Computed values

[BEEF-vdW on rev-vdW-DF2 geometries] pristine Co(0001), ordered monolayer of the phosphonic acid C11H25O4P (R-PO(OH)2 → RPO3H* + ½ H2, R = 11-hydroxyundecyl), molecules packed at 4.76 per nm², 1 to a cell (remark: this kind of calculation missed its lab check; such changes were mostly too negative): work function shift relative to the uncoated surface = -1.08 eV
[r2SCAN+rVV10] Ruddlesden-Popper-type Ba3Hf2O7, 0% biaxially strained (001) film, I4/mmm structure, axes as in the high-symmetry RP parent cell, a ≤ b (remark: not checked against measurements): lattice parameter along the a axis = 4.161 Å, cell parameter along the b axis = 4.161 Å, unit-cell dimension c = 21.738 Å, formula unit volume Vfu = 188.14 Å³, mean bridging-anion bond angle between neighbouring octahedra = 179.0 °
[LAK on r2SCAN geometries] InGaZnO4 in the amorphous phase, O atom (bonded to 2 In and 1 Ga; 3.31 Å from the defect) at an O vacancy holding one H (charge -1; as H on metal; the missing O was bonded to 2 In and 1 Zn; nearest metals In at 1.9 Å, Zn at 2.2 Å, In at 2.2 Å, Ga at 3.3 Å and Ga at 3.6 Å) (remark: such values missed their lab check; a learned potential made the glass; it may ionize in a larger cell; metals trap two of the electrons, and in HSE06 such forms are almost never as stable as charge +1; includes a lasting rearrangement of the glass): ¹⁷O QCC (C_Q) = 3.16 MHz
[PBE0-D3(BJ)] gas-phase reaction Ir(hfac)(C2H4)2 → Ir(C2H4)2 + hfac, hfac: hexafluoroacetylacetonato: reactant Ir-O distance to the leaving group = 2.048 Å, total bond order to the leaving ligand (Wiberg-Mayer analysis) = 0.70, q_Bader(LG), reactant (LG = leaving group) = -0.66 e, electronic dissociation energy to unrelaxed fragments = 573 kJ mol⁻¹
[HSE06 + Boltzmann transport with a constant relaxation time] PbTi2C MAX phase, r2SCAN-relaxed structure (remark: the same calculation in r2SCAN missed its lab check on Hall coefficients for a constant mean free path; so anisotropic that a polycrystal's value can lie far from the mean): 295 K ordinary Hall coeff. (low field, B along a, − for electrons, + for holes) = -4.72 ×10⁻¹⁰ m³/C, low-field ordinary Hall coeff. (295 K, B ∥ c, n-type negative) = -1.87 ×10⁻¹⁰ m³/C, ordinary Hall coefficient R0 in the weak-field limit at 295 K, averaged over directions (negative for electron-like carriers) = -3.77 ×10⁻¹⁰ m³/C
[HSE06-D3(BJ)//r2SCAN+rVV10] OH-terminated a-WO3 (4.1 OH/nm²) as a model for tungsten native oxide, reaction O-H* + HfI4 → O-HfI3* + HI, 1.46 nm² surface unit cell (remark: r2SCAN+rVV10 missed its lab check on barriers; one patch of a glass that a learned potential made): barrier height measured from the adsorbed state = 0.72 eV, ETS relative to the separated reactants = -0.93 eV
[r²SCAN] bixbyite In2O3, complex of interstitial H and a Ga atom occupying an In lattice site, charge +1, C1 symmetry, local vibrational mode: the 3rd highest of 4, a bend or wag of H across its bond to O: mode kinetic energy fraction on the defect H = 0.94, modal KE fraction (O neighbour, 0.98 Å from defect H) = 0.04, angle between ⟨110⟩ and the displacement of the defect H atom = 4 °
[optB88-vdW//rev-vdW-DF2] acac adsorbed on Al/Rh-terminated RhAl(110), acac: acetylacetonate (remark: the same calculation in rev-vdW-DF2 missed its lab check): formation energy w.r.t. CH4(g) + H2O(g) + H2(g) = 3.85 eV
[HSE06 on r2SCAN geometries] interstitial Mo in amorphous GeSe2, average of the lowest-energy sites of the cells (remark: not checked against measurements; a learned potential made the glass; the guest binds to a flaw of the glass in some cells; charge or spin leaves the guest in some cells; inside a band): (3+/2+) charge transition level above the VBM = -0.46 eV
[RPA@PBEsol//r2SCAN+rVV10] OH adsorbed on TiN(111) with a full monolayer of O at the next N lattice sites and 1/3 ML H bonded to the O, 1.08 intact molecules per nm² (remark: not checked against measurements; an idealized termination; at best metastable, as a reacted form is lower in r2SCAN+rVV10; a bond of the surface opens): adsorption energy E_ads (negative = exothermic) = -2.55 eV
[r2SCAN+rVV10] ZrO2 with the monoclinic P21/c crystal structure, epitaxial constraint: polar phase (111), biaxial strain -3%, orientation chosen by lowest energy for this phase: mean Bader net atomic charge on zirconium = 2.68 e, mean Bader net atomic charge on oxygen = -1.34 e
[HSE06] vacant O site with nitrogen introduced, located close to where amorphous Al2O3 meets the (001) face of bixbyite In2O3, 0.1 Å deep in a-Al2O3, measured from interface 1 (remark: one site in one model; includes a wider rearrangement of the stack; this method missed its lab check): ε(+2/-1) − E_VBM of bixbyite In2O3 = 2.31 eV